Calculated properties

Hf$_{4}$V$_{2}$O$_{13}$ (Ima2, #46)
functional: r2SCAN+U
magnetic moment: 0.00 μB/atom

InSe (indium monoselenide) (Cc, #9)
functional: DFT (r2SCAN)
magnetic moment: 0.00 μB/atom

Y$_{2}$Zr$_{3}$O$_{9}$ (P$\bar{1}$, #2)
functional: DFT (r2SCAN)
magnetic moment: 0.00 μB/atom

Li$_{2}$Ba$_{3}$Fe$_{4}$As$_{6}$ (C2/m, #12)
functional: DFT (r2SCAN)
magnetic moment: 0.00 μB/atom

NaCa$_{2}$N (P$\bar{3}$m1, #164)
functional: r2SCAN+rVV10
magnetic moment: 0.00 μB/atom

CuGaGeSiAsP$_{3}$ (P1, #1)
functional: hybrid DFT (HSE06)
magnetic moment: 0.00 μB/atom

Hf2Rh5PtB (P4/mmm)
functional: DFT (r2SCAN)
magnetic moment: 0.00 μB/atom

GeSi$_{6}$Se$_{12}$S$_{2}$ (I$\bar{4}$, #82)
functional: DFT (r2SCAN)
magnetic moment: 0.00 μB/atom

ReCoB (Pnma, #62)
functional: DFT (r2SCAN)
magnetic moment: 0.00 μB/atom

4H-tin(IV) sulfide (P6$_{3}$mc, #186)
functional: r2SCAN+rVV10
magnetic moment: 0.00 μB/atom

BaLa$_{2}$Se$_{4}$ (I$\bar{4}$2d, #122)
functional: hybrid DFT (HSE06)
magnetic moment: 0.00 μB/atom

ordered In$_{0.5}$Ga$_{0.5}$As$_{0.25}$P$_{0.75}$ (C2, #5)
functional: hybrid DFT (HSE06)
magnetic moment: 0.00 μB/atom

RhIrAs (F$\bar{4}$3m, #216)
functional: DFT (r2SCAN)
magnetic moment: 0.00 μB/atom

Sb$_{6}$Te$_{13}$ (R$\bar{3}$m, #166)
functional: rev-vdW-DF2
magnetic moment: 0.00 μB/atom

CsPt$_{10}$As$_{3}$ (Amm2, #38)
functional: DFT (r2SCAN)
magnetic moment: 0.00 μB/atom

V$_{2}$O$_{5}$ (vanadia) (P2$_{1}$2$_{1}$2$_{1}$, #19)
functional: r2SCAN+U
magnetic moment: 0.00 μB/atom